Calculated properties

At the LDA level, Ca2CoNi3P4 [#115] (remark: doubtful: the smearing may have much effect on the result) shows an electronic DOS in a window of about ±0.2 eV centered on the Fermi energy of 0.744 states/eV per atom and a largest atomic spin magnetic moment of 0.024 Bohr magnetons.
According to LDA, N-Nb2O5 [#12] ((100) in-plane biaxial strain of +3%) has a directional harmonic mean hole mass ⟨1/mh*⟩⁻¹ of 8.346 m_e.
According to PBEsol, CrGeAl2 [#139] (shear strain of +3.6% between the [100] and [001] directions) has an electronic DOS in a window of about ±0.4 eV centered on the Fermi energy of 0.561 states/eV per atom, a largest atomic spin magnetic moment of 2.051 Bohr magnetons, a strain energy per atom of 2.857 meV/atom and a shear stress of 1.821 GPa.
At the r2SCAN level, Hf2GaN [#166] shows an electronic DOS in a window of about ±0.2 eV centered on the Fermi energy of 0.345 states/eV per atom and a mean carrier speed at the Fermi energy of 5.596 10⁵ m/s.
According to HSE06, YGaAl2N4 [#12] (with the lattice vectors of InGaAl2N4) has a calculated lowest direct bandgap of 3.088 eV.
According to HSE06, C11b Cr2Al [#139] (+1.5% strain applied along the [001] axis) has an average volume per atom of 12.3 Å^3/atom.
At the HSE06 level, SrHOF [P63mc] shows an average volume per atom of 13.7 Å^3/atom.
At the PBEsol level, ScS4 [#124] shows an average volume per atom of 19.2 Å^3/atom.